DFT results

## NiTi2O5 (Cmcm, orthorhombic)
PBEsol results
computed largest E_g near the Fermi energy: 0.315 eV
computed energy gap between occupied and unoccupied states: 0.315 eV

## MgCd2ZnTe2S2 (Cmm2, orthorhombic)
r2SCAN results
formation enthalpy: -0.81 eV/atom

## Ag3AsO4 (P-43n, cubic), tantalum on the arsenic site, 1 in every 4 substituted
HISS results
electronic DOS in a window of about ±0.4 eV centered on the Fermi energy: 0.000 states/eV per atom

## MnGa2O4 (010) surface (C2/m, monoclinic), 4.5 Å thin film
r2SCAN+rVV10 results
remark: not the ground state; doubtful: it includes the strain energy of another functional's geometry
E_surf: 1.64 J m-2